Q: What does r²SCAN+rVV10 give for the band of the Hf-O stretch of O bonded to Hf and Zr (mixed with the Zr-O stretch of O bonded to Hf and Zr; one mode per cell) at the reacting site after the step Zr-O-H* + HfCl4 → Zr-O-HfCl3* + HCl (earlier: ZrCl4 binds at O-H and loses Cl as HCl, then H2O replaces the grafted group's Cl with OH, releasing HCl (three times)) on α-cristobalite SiO2(101) surface with 4.9 single silanol groups per nm² (1.6 nm² cell) (remark: such values missed their lab check in r2SCAN+rVV10; the product may have lower forms; less sure, as it couples to atoms that were held)?
A: The harm. freq. is 624 1/cm.

Q: What does r²SCAN+rVV10 give for a gain peak (mostly the O-H stretch of weakly hydrogen-bonded OH bonded to Si) in the infrared difference spectrum (after less before, reacting groups only, field normal to the surface, 20 cm-1 line width) of the step O-H* + MoO2Cl2 → O-MoO2Cl* + HCl on OH/Si(111) at 1 ML coverage (one OH atop each surface Si) (1.2 nm² cell) (remark: an idealized termination; the product may have lower forms)?
A: The harm. freq. is 3743 1/cm.

Task: estimate the PBEsol result for the band of the bend of NH bonded to two Si (the higher in wavenumber of 2 such; 2 modes per cell) at the reacting site after the step N-H* + N-Hf(NH2)3* → (N)2Hf(NH2)2* + NH3 (earlier: HfCl4 binds at N-H and loses Cl as HCl, then NH3 replaces the grafted group's Cl with NH2, releasing HCl (three times)) on β-Si3N4(0001) with 6.0 NH2 and 6.0 NH per nm² (1.5 nm² cell) (remark: such values missed their lab check in r2SCAN+rVV10; the product may have lower forms).
Answer: mean harmonic wavenumber weighted by IR intensity 1138 1/cm